First-principles data

a 6-atom Mg cluster on bare MgO(100), lowest form found, unreacted with the surface by PBEsol (remark: the same calculation in r2SCAN+rVV10 missed its lab check; a larger cell may hold a lower, longer shape) => binding energy per atom against isolated adatoms (positive if bound) 0.35 eV, energy to detach one atom as an isolated adatom 0.59 eV, energy per atom relative to the bulk metal 0.90 eV, binding energy per atom against free atoms (positive if bound) 0.82 eV, energy to split into adsorbed clusters of 4 and 2 atoms 0.87 eV, energy to split into adsorbed clusters of 3 and 3 atoms 1.10 eV
wurtzite GaN (P63mc, hexagonal), complex formed by a substitutional Al impurity at the Ga site and a substitutional Sn impurity at the Ga site, charge +1, atom: N with 1 Al at 1.91 Å, 2 Ga at 1.98 Å and 1 Sn at 2.05 Å, 1.9 Å from the defect by r²SCAN ΔSCF (remark: such values missed their lab check) => core-level N 1s binding-energy shift (relative to the perfect crystal) 0.68 eV, initial-state part of the N 1s shift (relative to the perfect crystal) 0.64 eV, final-state (screening) part of the N 1s shift (relative to the perfect crystal) 0.04 eV